Simulation summary

amorphous InGaZnO4 of low density (4.75 g/cm³), In atom (bonded to 5 O; 3.93 Å from the defect) at interstitial H (charge +1; as a hydroxyl; nearest metals In at 2.7 Å, In at 2.8 Å, Zn at 2.9 Å, In at 3.2 Å and In at 3.6 Å) | LAK on r2SCAN geometries (remark: such values missed their lab check, which had only other elements; a learned potential made the glass; includes a lasting rearrangement of the glass) | ¹¹⁵In quadrupolar coupling constant C_Q 220 MHz